First-principles data

## near-interfacial V_O defect with one S atom added, a-SiO$_{2}$ on a-InGaZnO$_{4}$, depth in a-SiO$_{2}$ = 0.3 Å, relative to interface 1
HISS results
remark: one site in one model; a metastable level in HSE06; includes a wider rearrangement of the stack; its depth differs with its charge; the same calculation in HSE06 missed its lab check
thermodynamic transition level ε(+3/+2) relative to the valence band maximum of amorphous InGaZnO$_{4}$: 0.46 eV
thermodynamic transition level ε(+2/+1) relative to the valence band maximum of amorphous InGaZnO$_{4}$: 3.04 eV